First-principles data

crystal	case	method	Mo-Br distance in the transition state (breaking bond) [Å]	Br-Al distance in the transition state (forming bond) [Å]	magnitude of the transition state's imaginary frequency (rigid slab) [cm-1]	net Bader charge on the adsorbate in the transition state [e]	zero-point correction to the forward barrier [eV]
step MoO₂Br₂* + Al* → MoO₂Br* + AlBr* on Mo(321) with a preadsorbed Al coverage of 5.4 nm⁻²	supercell area of 1.11 nm²	rev-vdW-DF2	3.47	2.84	74	-2.91	-0.01